Calculated properties

Compound & Case & Functional & Remark & Result \\
\hline
low-density non-crystalline InGaZnO4 (mass density 4.75 g/cm³) & O atom (bonded to 1 In and 3 Zn at 1.90 to 2.15 Å), defect-free, quenched sample 2 & HSE06 on r2SCAN geometries & such values missed their lab check; a learned potential made the glass & oxygen-17 quadrupolar coupling C_Q 1.49 MHz \\
NH2-functionalized (101) face of α-cristobalite SiO2 (4.9 groups/nm²) & band of the torsion of CH3 bonded to N (one mode per cell) at the reacting site after the step N-H* + Hf(NEtMe)4 → N-Hf(NEtMe)3* + HNEtMe, 1.6 nm² cell & r2SCAN+rVV10 & not checked against measurements; one of several forms of this termination; the product may have lower forms & surface-normal component of the infrared intensity per cell 1.9 km/mol \\